Computed values

## AlSiTe (space group R-3m)
rVV10 results
volume: 27.8 Å³ per atom

## GaMg2Si (space group Amm2)
HISS results
density of states within about 0.2 eV of the Fermi level: 0.142 states/eV per atom

## chalcopyrite CuBSe2 (space group I-42d)
r2SCAN results
lattice constant a: 5.289 Å
lattice constant c: 9.670 Å
density: 5.704 g/cm³
mean distance to the nearest neighbour: 2.163 Å
shortest distance from Cu to its first shell of neighbours: 2.381 Å
longest distance from Cu to its first shell of neighbours: 2.381 Å

## SrCuO2 (space group Cmcm), at 5 GPa
HSE06 results
lowest optical phonon at the zone centre (negative if imaginary): 79.09 cm⁻¹